Compound; Theory; Volume [Å³/atom]
half-Heusler LuNiBi; r2SCAN meta-GGA; 21.4